N out-diffusion at the Al-terminated θ-CuAl2(001) surface (N coverage 5.5 atoms/nm² (4 per cell), most weakly bound atom moving from its most stable subsurface site (depth ≤ 2.15 Å) to its most stable surface site, the rest staying adsorbed) was studied in rev-vdW-DF2 + harmonic transition-state theory (remark: not checked against measurements; a whole plane shifted sideways, so it may depend on the slab's size; the saddle leads to a state with a displaced host atom), where its log10 of the rate constant in s⁻¹ (200 °C) equals 2.6, its log10 of the rate constant in s⁻¹ (300 °C) equals 4.4 and its log10 of the rate constant in s⁻¹ (400 °C) equals 5.7.
The reaction Si-C + HF → Si-F + H-C of one molecule with one Si-C bond in hydrogenated amorphous SiCN with 21 atomic percent hydrogen (simulated as Si46N32C26H28) (single typical site, bond length 1.91 Å, target Si coordination: 2 N and 2 C, leaving C coordination: 4 Si, angles to the bond at C: 98°, 118°, 137°) was studied in transition-state theory on r2SCAN+rVV10 (remark: not checked against measurements; the glass is a bond-switching model; this glass's gap and easiest reactions may be those of defects; may be several orders of magnitude too high; no tunnelling or back reaction), where its log10 of the rate constant in s⁻¹ (once the molecule is beside the bond, 25 °C) equals 3.9 and its log10 of the rate per bond in s⁻¹ (in equilibrium with the gas at 1 bar, 25 °C) equals -7.3.